Computed values

BiPO4 (100) surface (Cmcm, orthorhombic), film 10.5 angstroms in thickness
functional: DFT-PBEsol
electron affinity: 4.20 eV

ZnK4Sb2 (11-20) surface (R-3m, rhombohedral), film 8.9 angstroms in thickness
functional: r²SCAN+rVV10
electron affinity: 2.45 eV

MgSiPAs (010) surface (Cc, monoclinic), film 8.3 angstroms in thickness
functional: mTASK
electron affinity: 3.76 eV

NaCaP (F-43m), (110) surface, 19.0 Å film
functional: DFT-PBEsol
electron affinity: 2.47 eV

ordered In0.5Ga0.5AlO3 (001) surface (C2/c, monoclinic), film 7.8 angstroms in thickness
functional: hybrid DFT (HSE06)
electron affinity: 4.73 eV

SnHfS4, P_S (next to 1 Hf and 2 Sn) in a sheet, doped with 12.5% phosphorus
functional: DFT-PBEsol
remark: doubtful
electron affinity: 5.86 eV

ordered Mg0.4Zn0.6S0.2Te0.8 (11-20) surface (R3m, rhombohedral), film 6.4 angstroms in thickness
functional: DFT-PBEsol
electron affinity: 3.55 eV

ordered CdSe0.6Te0.4 (010) surface (R3m, rhombohedral), film 6.6 angstroms in thickness
functional: hybrid DFT (HSE06)
electron affinity: 3.74 eV